Calculated properties

compound	system	theory	remark	E_seg relative to a substitutional site in bulk NiSi2 (negative if bound) [eV]
S substituting for Ni at the coincidence interface of Si-terminated NiSi2(111) with Ti-terminated TiN(111)	substituting for Ni 0.6 Å from the interface plane, one solute atom per 0.88 nm², matched at 7:12 surface cells, rotated by 10.9°, TiN strained by -2.8% and -2.8%	r²SCAN	not checked against measurements; an idealized interface, with no sites tried inside the TiN; the solute relaxes over 1 Å off that site	-1.89